Task: estimate the optB88-vdW//rev-vdW-DF2 result for MoO2Cl2* → MoOCl2* + O* on I-precovered, Si-terminated Mo3Si(110) (5.9 I/nm²) (slab cell with a surface area of 1.35 nm²) (remark: the same calculation in rev-vdW-DF2 missed its lab check on clean surfaces' barriers; the barrier may be far too high, as the path may not begin at the reactant's lowest pose; the saddle has no imaginary mode on a rigid slab; the layer rearranges into a higher form than its reference, and a lower one may exist).
Answer: Ea from the adsorbed reactant 0.74 eV and transition-state energy referenced to the vapor-phase reactant 0.00 eV

Task: estimate the LDA on r²SCAN+rVV10 geometries result for the Pt(111)/w-Al0.67Sc0.33N(0001)/Pt(111) capacitor in short circuit (8 cation planes thick, ordered alloy with zigzag chains of the rarer cation, fcc Pt strained to fit the film, single domain, with In in place of all the outermost cations at its top interface, polarized away from the top interface) (remark: the same calculation in HSE06 missed its lab check; an interface reacted).
Answer: electron Schottky barrier height with polarization pointing away from the interface 2.06 eV, Φn (P pointing toward the interface) 1.66 eV, EF − EV at the interface that the polarisation points away from 0.58 eV and Schottky barrier for holes ΦBp (P toward the contact) 0.98 eV

Task: estimate the HSE06 result for a platinum substitutional on magnesium in ordered Mg0.5Zn0.5Se (P-4m2, tetragonal) (chemically ordered alloy).
Answer: closest platinum–selenium distance, charge state -2 2.39 Å and displacement of Pt from the lattice site in charge state -2 1.03 Å

Task: estimate the HSE06 on r²SCAN geometries result for an O atom (bonded to 2 Ga and 1 Zn; 2.79 Å from the defect) at an O vacancy (charge 0; the missing O was bonded to 3 Ga; nearest metals Ga at 1.3 Å, Ga at 1.4 Å, Ga at 3.0 Å, Ga at 3.2 Å and Ga at 3.5 Å) in amorphous GaZnO_x (Ga/Zn = 5/1) (remark: such values missed their lab check; a learned potential made the glass; includes a lasting rearrangement of the glass).
Answer: ¹⁷O quadrupolar coupling constant C_Q -5.84 MHz

Q: What does r²SCAN give for ZnSe (F-43m) with Cl on 6.25% of the Se sites (1.4×10²¹ cm⁻³) (periodic array of neutral dopants, at the undoped r2SCAN lattice, no spin-orbit coupling) (remark: not checked against measurements; the sampled k-points may miss some valleys)?
A: The EF − E_CBM is 1.338 eV.

Task: estimate the r²SCAN ΔSCF result for an O atom (of a hydroxyl; neighbours Zn at 1.94 Å (which has 4 O), In at 2.06 Å (5 O); H at 0.987 Å; 0.99 Å from the defect) at interstitial H (charge +1; as a hydroxyl; nearest metals Zn at 2.5 Å, In at 2.7 Å, Zn at 2.7 Å, In at 2.8 Å and In at 3.5 Å) in amorphous In-Ga-Zn oxide (In:Ga:Zn = 2:1:2) (remark: a learned potential made the glass; includes a lasting rearrangement of the glass; without the cell's charged background, about 0.2 eV higher per unit of positive charge).
Answer: O 1s binding energy relative to the average for oxygen in the defect-free film 1.49 eV

Q: What does DD-r²SCAN give for Cu on Al's site in rhombohedral LaAlO3 (R-3c) (net spin 0 μB at charge +2 and 1 μB at charge +1) (remark: the spin is unsure; a lower electronic state was found; such values missed their lab check)?
A: The Eem for electron capture at q = +2 (vertical, if radiative) is 4.93 eV and the vertical hole photoionization energy of the defect in charge state +2 is 1.32 eV.

Task: estimate the PBEsol result for the band of the C-H stretch of CH3 bonded to C (one mode per cell) at the reacting site after the step Hf(NEtMe)4 → Hf(NEtMe)3* + NEtMe* on bare buckled-dimer Ge(100)-p(2×2) surface (1.3 nm² per periodic cell) (remark: not checked against measurements; another conformer than in r2SCAN+rVV10; the product may have lower forms).
Answer: absolute IR intensity A per cell (E-field perpendicular to the surface) 7.1 km/mol

Task: estimate the PBEsol on r²SCAN+rVV10 geometries result for free-standing TiO2 in the rutile structure (P42/mnm, (110) slab, thickness = 6 cation layers) (2×1, bare, 1 Ca for Ti and 1 O vacancy per cell (38 Å²), dopants in the cation layer just beneath the outermost one) (remark: the same calculation in r2SCAN+rVV10 missed its lab check; includes a move of the O vacancy to the surface).
Answer: segregation energy per Ca atom from the film center, negative if favored -0.041 eV per Ca

Task: estimate the LC-ωPBE-D3(BJ)/SMD//B3LYP-D4 result for the aqueous cleavage of the Si-O bond of Si(CF3)(OH)2-OSiH3 (a cluster model of a low-k film or a silane's monolayer) by F⁻ (3 extra explicit H2O, [etchant] = 1 M, associative pathway) (remark: this method missed its lab check).
Answer: reactant-complex free energy at 25 °C, referenced to the free reactants 10.9 kJ mol⁻¹, G(TS1) − G(separated reactants) for Si–F formation at 25 °C 27.5 kJ mol⁻¹, free energy of the adduct intermediate relative to the isolated reactants at 25 °C -11.2 kJ mol⁻¹, free energy of the second transition state (Si–O bond breaking) relative to the isolated reactants at 25 °C 69.9 kJ mol⁻¹ and ΔG of the product complex vs. separated reactants (25 °C) 2.7 kJ mol⁻¹

Task: estimate the HISS result for interstitial oxygen in amorphous indium gallium zinc oxide (In:Ga:Zn = 1:3:6) (at the position where it settles into a peroxide moiety at charge 0, one O bridging Zn atoms at 1.96 and 1.98 Å, the other bridging Zn atoms at 2.01 and 2.07 Å) (remark: a learned potential made the glass; not checked against measurements, and a related check on crystals missed; a single hole may be bound too weakly; one site in one model; includes a lasting rearrangement of the glass).
Answer: U_eff -0.99 eV

Q: What does r²SCAN+rVV10 give for the reaction F* + H* → HF(g) (recombinative desorption) at facing atoms of two dimer rows (Ge-F and Sn-H) on Ge(001)-(2×1) with all other surface sites capped by H (in-plane supercell area 2.56 nm²) (remark: a state with two lone dangling bonds may have a lower, spin-polarized form)?
A: The ΔZPE of reaction (to separated products) is 0.02 eV.

Task: estimate the LC-ωPBE-D3(BJ)/SMD//B3LYP-D4 result for Si–Si bond scission by OH⁻ in water for the silicon model cluster SiH(SiH3)2–SiH3 (no further explicit waters, etchant at 1 mol/L, associative path) (remark: this method missed its lab check; with so few waters the barrier may be far off).
Answer: ΔG‡ at 25 °C (maximum rise in G from the reactants or any prior minimum) 36.7 kJ mol⁻¹ and log10 of the pseudo-first-order Eyring rate constant per bond in s⁻¹ at 25 °C and 1 mol/L etchant 6.4

Q: What does r²SCAN+rVV10//rev-vdW-DF2 give for the reaction Ru(acac)(CO)* → Ru(acac)* + CO* on Al/Ru-terminated RuAl(110) (acac: acetylacetonate) (remark: this method puts whole depositions too far uphill; the slab's lower magnetic state isn't used)?
A: The reaction energy relative to isolated adsorbed species, without coadsorbate interactions is 0.06 eV.

Q: What does r²SCAN give for the (310) surface plane of Si (Fd-3m, cubic) (stepped cleavage, slab 18.1 Å thick, in-plane lattice vectors of 10.18 and 10.18 Å at 115° to each other, silicon atom 0.64 Å deeper than the top atom of one face)?
A: The net Bader charge is 0.02 e and the nearest-neighbour Si-Si distance is 2.413 Å.

Task: estimate the r²SCAN result for the Σ99 (771)[1-10] symmetric tilt grain boundary in fcc Cu (pulled along its normal at 0 K with the lateral lattice held, 66-site bicrystal 2.5 Å across at its narrowest with boundaries 12 Å apart, 450 eV cutoff, strain counted from the clean bicrystal's length, tension positive) (remark: a lower structure of the boundary exists; not fully relaxed; a rearranged structure's, as it has already given way in part).
Answer: σn at ε = 21% 14.0 GPa, σn at ε = 24% 13.9 GPa and σn at ε = 27% 13.0 GPa

Task: estimate the DD-r²SCAN result for Fe migration by the vacancy mechanism in zinc-blende GaAs (F-43m) (path: the lowest for long-range travel, on Ga's site, paired with a vacancy of Ga, charge -3) (remark: the same calculation in r2SCAN missed its lab check).
Answer: minimum eigenvalue of ΔPij = Pij(saddle) − ⟨Pij(ground state)⟩, averaged over orientations, P being the elastic dipole tensor (positive for expansion) -3.4 eV, intermediate principal component of the activation elastic dipole, saddle point minus orientation-averaged ground state (positive if it expands the crystal) -2.2 eV and maximum eigenvalue of the elastic dipole difference P_saddle − ⟨Pgs⟩, with ⟨ ⟩ the average over orientations (positive = expansive) 4.7 eV

Q: What does HISS + transition-state theory with r²SCAN prefactors give for a substitutional H on an O site in amorphous indium tungsten oxide (In/W = 5/1) (average over sites) (remark: a learned potential made the glass; not checked against measurements; in r2SCAN it would probably ionise first at some sites)?
A: The log10(rate/s⁻¹) at T = 100 °C, metal-bound H hopping to another metal by the lowest-barrier path, charge +1 is -4.9, the log10(rate/s⁻¹) at T = 250 °C, metal-bound H hopping to another metal by the lowest-barrier path, charge +1 is 0.4 and the log10(rate/s⁻¹) at T = 400 °C, metal-bound H hopping to another metal by the lowest-barrier path, charge +1 is 3.3.

Task: estimate the HSE06 result for an O vacancy near the interface of SiO2 on 4H-SiC, polar (0001)/(000-1) faces (3.1 Å into the amorphous SiO2 from interface 1, the Si face, (0001), of 4H-SiC against SiO2, total charge 0, reaction: Si-Si + NH3 → Si-NH2 + H-Si) (remark: one path at one site in one model; the bonds that change differ from those named; an end point may not be fully relaxed; the reactants have a lower arrangement; not checked against measurements).
Answer: ΔEIS vs. neutral site + NH3(g) 0.88 eV

Task: estimate the rev-vdW-DF2 result for SiBrCH3(ads) → CH3(ads) + SiBr(ads) on Mo5Si3(110) with Si termination (remark: not checked against measurements).
Answer: reaction energy relative to isolated adsorbed species, without coadsorbate interactions 0.29 eV

Q: What does LDA give for indium- and molybdenum-doped TiO2 anatase (2 In and 1 Mo in place of titanium in 16 formula units) (lowest-energy configuration found, relaxed to zero stress, space group P-4m2, parent anatase axes with a ≤ b, single domain at 0 K and constant strain) (remark: the same calculation in r2SCAN+rVV10 missed its lab check; a very soft mode makes the permittivity uncertain along one axis; functionals disagree over twofold along one direction; functionals disagree on whether it's polar)?
A: The lowest principal static k-value is 22.6, the intermediate principal value of the static permittivity tensor is 373 and the static dielectric constant εs (largest principal component) is 373.

Q: What does HSE06 give for the complex formed by a gallium substitutional on silicon and a gallium substitutional on silicon in zinc-blende Si0.5Ge0.5 (an ordered alloy, charge -1, spin 1/2, about C2v symmetry, nucleus: Si with 4 Ge at 2.40 Å, 9.92 Å from the atom with the most spin, mean of 2 alike) (remark: the cell is far too small for this state; the isotropic part lacks core polarization)?
A: The isotropic part of the ²⁹Si hyperfine tensor is -0.49 MHz and the b(²⁹Si) (A∥ = a + 2b) is -1.89 MHz.

Q: What does r²SCAN+rVV10//rev-vdW-DF2 give for solid Cr(C10H16Si)(CO)3 (C10H16Si has SMILES Cc1ccc([Si](C)(C)C)cc1) (molecular crystal, space group P21/c, 4 formula units per primitive cell) (remark: the same calculation in rev-vdW-DF2 missed its lab check on differences between like compounds)?
A: The static sublimation energy without vibrational contributions is 125.3 kJ mol⁻¹ and the estimated sublimation enthalpy ΔH_sub at 298 K (static ΔE_sub − 2RT) is 120.4 kJ mol⁻¹.

Q: What does r²SCAN give for an O vacancy holding one H (charge 0; as H on metal; the missing O was bonded to 3 In; nearest metals In at 2.3 Å, In at 2.3 Å, In at 3.0 Å, Zn at 3.2 Å and Ga at 3.2 Å) in InGaZnO4 in a low-density amorphous state at 4.75 g/cm³ (remark: not checked against measurements; a learned potential made the glass; this form is never the stable one in HSE06)?
A: The square root of the second central moment of the full EPR spectrum due to In, Ga and H hyperfine interactions is 562.5 mT, the rms width of the whole ESR spectrum from In, Ga and H hyperfine coupling with the dominant nucleus omitted is 13.5 mT and the spin participation ratio (as a fraction of a cell of about 170 atoms) is 0.030.

Q: What does DD-r²SCAN give for N on O's site in rutile SnO2 (P42/mnm) (net spin 2 μB at charge +1 and 1 μB at charge 0) (remark: one charge is never the lowest (negative U); such barriers missed their lab check, and real ones can be far lower)?
A: The classical activation energy for electron capture at charge +1, from the CC diagram is 0.36 eV, the Marcus-theory energy barrier to electron capture, initial charge +1 is 0.66 eV, the classical barrier to hole trapping by the defect in charge state 0, from configuration-coordinate curves is 0.01 eV and the hole capture barrier from Marcus theory (initial charge state 0) is 0.02 eV.

Task: estimate the HSE06 ΔSCF result for an O atom (bonded to 1 Si at 1.59 Å and 1 Ga at 1.79 Å with an angle of 129°; 3.7 Å from the defect's centre; 0.9 Å into the amorphous SiO2 from the interface at the Ga face (0001) of GaN) at an N vacancy with added F (charge 0; 0.2 Å into the GaN from the interface at the Ga face (0001) of GaN) in a stack of SiO2 on the polar faces of GaN (remark: atoms' shifts narrowly missed their lab check; one small model of the interface).
Answer: ΔBE(O 1s) vs. the interior mean of defect-free amorphous SiO2 -1.48 eV

Task: estimate the PBE0-D3(BJ)/SMD//B3LYP-D4 result for silicon–oxygen bond rupture in a cluster model of P2O5–SiO2 glass, Si(OH)3-OPO(OH)2, on reaction with the H2F3⁻ anion in aqueous media (3 extra explicit H2O, [etchant] = 1 M, associative pathway) (remark: this method missed its lab check; the change with temperature is unreliable).
Answer: log10 of the pseudo-first-order Eyring rate constant per bond in s⁻¹ at 80 °C and 1 mol/L etchant 6.2

Q: What does rev-vdW-DF2 give for Al(C2H5)3I on θ-CuAl2(101), Al/Cu termination?
A: The Bader charge on the adsorbate (net) is -0.72 e, the adsorption-induced work function change at a coverage of one adsorbate per 1.41 nm² is 0.00 eV and the highest harmonic vibrational frequency of the adsorbate is 2991 cm⁻¹.

Task: estimate the HSE06 on r²SCAN+rVV10 geometries result for AlN:Mg (layered hexagonal, planarity enforced, Mg = 12.5% of cations, compensating V_N = 4.17% of N sites) (fully relaxed Al42Mg6N46 supercell, one special quasi-random structure) (remark: not checked against measurements).
Answer: ΔEv relative to wurtzite (anion alignment) 0.92 eV and conduction-band offset relative to the wurtzite phase, aligned at the anions 0.16 eV

Q: What does HSE06 give for arsenic on the gallium site near the Al2O3/In0.5Ga0.5As(110) interface (In0.5Ga0.5As side of interface 2, 9.1 Å in, lower In0.5Ga0.5As (110) face against Al2O3, 4 As first neighbours) (remark: one site in one model; this method missed its lab check)?
A: The position of the vertical +2 → +1 level above the top of the valence band of In0.5Ga0.5As is 0.38 eV, the E(q = +1, geometry of q = +2) − E(q = +1, relaxed geometry) is 0.20 eV, the position of the vertical +1 → +2 level above the top of the valence band of In0.5Ga0.5As is 0.00 eV, the E(q = +2, geometry of q = +1) − E(q = +2, relaxed geometry) is 0.19 eV and the mass-weighted displacement ΔQ between charge states +2 and +1 is 2.5 amu^½ Å.

Task: estimate the r²SCAN+rVV10 result for the etch step (*N)(*O)2Si(OH) + H2O(g) → (*N)(*O)Si(OH)2 + *OH (H2O breaking the Si-O back bond) on NH2/OH/NH-terminated a-Si2N2O (1.7, 3.4 and 3.4 groups/nm², respectively) (Si site with initial Si-O bond lengths of 1.62, 1.63 and 1.63 Å and Si-N of 1.71 Å, cleavage of the 1.63 Å bond, 1.18 nm² surface cell) (remark: not checked against measurements; one patch of a glass that a learned potential made; one site of one small amorphous model; the surface is metastable, as it has a lower form).
Answer: reactant adsorption energy (negative if bound) -1.01 eV and reaction energy from separated reactants to product at the most favorable site found -0.34 eV

Task: estimate the transition-state theory on RPBE with rev-vdW-DF2's prefactor result for a single Al adatom on bare RuO2(110) (remark: the same calculation in r2SCAN+rVV10 missed its lab check on barriers; the slab's magnetism may be an artefact).
Answer: hop frequency per pathway in the easiest direction at 25 °C 810000 s⁻¹, hop frequency per pathway in the easiest direction at 100 °C 3.2e+07 s⁻¹, hop frequency per pathway in the easiest direction at 250 °C 2.2e+09 s⁻¹ and hop frequency per pathway in the easiest direction at 400 °C 2.3e+10 s⁻¹